- Ag2PdPtS4 (Pbam): r2SCAN total magnetic moment per atom 0.00 Bohr magnetons per atom
- U2KS6 (R32, No. 155): r2SCAN (remark: the magnetic order is undecided) total magnetic moment per atom 0.11 Bohr magnetons per atom